First-principles data

We ran DD-PBE0 on substitutional hydrogen on an oxygen site, H_O, in amorphous indium gallium zinc oxide (In:Ga:Zn = 3:2:1) (mean over sites) (remark: a learned potential made the glass; not checked against measurements; leaves out sites that trap nothing, so probably too deep for the whole film; some of its traps are shallow in r2SCAN, and may ionise in a larger cell) and found that its transition level ε(+1/-1) measured down from the CBM is -0.39 eV and its position of the +1/-1 charge-state transition below the conduction band bottom, once each charge state has taken any downhill hop is -0.46 eV.
We ran HISS on N on O's site in amorphous In-Ga-Zn oxide (In:Ga:Zn = 1:3:2) (at an O site originally bonded to Ga at 1.85 Å, In at 2.06 Å, In at 2.12 Å, Zn at 2.47 Å) (remark: a learned potential made the glass; not checked against measurements, and a related check on crystals missed; a single hole may be bound too weakly; one site in one model) and found that its transition level ε(+1/0) measured down from the CBM is 2.48 eV, its transition level ε(0/-1) measured down from the CBM is 1.31 eV, its transition level ε(+1/0) measured from the VBM is 1.39 eV and its transition level ε(0/-1) measured from the VBM is 2.56 eV.
We ran DD-PBE0 on N on O's site in amorphous InGaZnO4 of low density (5.24 g/cm³) (at an O site originally bonded to Ga at 1.81 Å, Ga at 1.85 Å, Zn at 2.01 Å) (remark: a learned potential made the glass; not checked against measurements, and a related check on crystals missed; a single hole may be bound too weakly; one site in one model; may include the glass's own relaxation; includes a lasting rearrangement of the glass) and found that its transition level ε(0/-1) measured down from the CBM is 1.08 eV and its transition level ε(0/-1) measured from the VBM is 2.66 eV.
We ran DD-PBE0 on a +2 charged peroxide defect (self-trapped holes) in amorphous indium gallium zinc oxide (In:Ga:Zn = 10:1:1) (on atoms within a few Å of an O site at the top of the valence band, originally bonded to Ga at 1.90 Å, Zn at 2.07 Å, In at 2.20 Å, In at 2.27 Å) (remark: a learned potential made the glass; not checked against measurements, and a related check on crystals missed; one site in one model) and found that its transition level ε(+2/0) measured down from the CBM is 1.23 eV and its transition level ε(+2/0) measured from the VBM is 1.39 eV.